Calculated properties

compound & symmetry & case & theory & remark & surface energy γ [J/m2] \\
\hline
trigonal SrGe2 & - & (02-21) surface & r2SCAN & - & 0.70 \\
GdMgGa & P-62m & (20-21) surface & r2SCAN & - & 1.20 \\
ZnCd2Hg2Te5 & I-4m2 & (001) surface & r2SCAN & may be polar & 0.93 \\
infinite-layer CuCaO2 & - & (112) surface & r2SCAN+rVV10 & - & 1.33 \\
As2TeSe2 & C2/m & (40-1) surface & r2SCAN & - & 0.11 \\
SnC6P2H18Cl4 & P2_1/c & (102) surface & r2SCAN+rVV10 & - & 0.15 \\
Zn9Co3Sc & C2/m & (11-1) surface & r2SCAN & - & 1.44 \\
HfLaSbO6 & P312 & (11-22) surface & r2SCAN & - & 1.13 \\
YbAgGe & P-62m & (11-21) surface & r2SCAN & - & 1.08 \\
WIn31Te16S32 & Cm & (001) surface & r2SCAN+rVV10 & - & 0.46 \\
Cd4Te2SeS & I-42m & (103) surface & r2SCAN+rVV10 & - & 0.55 \\
LiSr3Zr4(AsO4)8 & P1 & (103) surface & r2SCAN & perhaps lowered by a distortion & 0.62 \\
Fe3MnZr2 & P6_3/mmc & (21-30) surface & r2SCAN & - & 2.37 \\
Zn16Pr2Li & R3m & (11-20) surface & r2SCAN & - & 1.21 \\
NiZr6Sb2 & P-62m & (11-21) surface, spin polarisation off & r2SCAN & - & 1.65 \\
Cu3Ta4 & P6/mmm & (10-10) surface & r2SCAN & - & 2.61 \\